Computed values

When As2PTe3 (space group Cm) is calculated with HSE12s, the calculated energy gap is 0.0 eV.
We ran HSE06 hybrid DFT on a neutral Ir vacancy (13-fold site) in CrIr2 (space group P-62m) (27-atom cell) and found that its density of states within about 0.4 eV of the Fermi energy is 0.678 states/eV per atom.
We ran rev-vdW-DF2+SOC on a (112̄0)-oriented MoCoNi surface (space group P3m1) (3.9 Å film) and found that its calculated energy gap is 0.0 eV.
We ran DFT (PBEsol) on a neutral vacant W site (Va_W) (site 4 of 4) in TaW₄MoN₆ (space group P3m1) (48-atom cell) and found that its density of states within about 0.4 eV of the Fermi energy is 0.582 states/eV per atom.